DFT results

Within PW91, monoclinic Sn4Se5S3 (Cm, no. 8) (remark: doubtful: it includes the strain energy of another functional's geometry) is found to have an energy of mixing from SnS2 and SnSe2 in the Fd-3m structure of 3.699 meV/atom.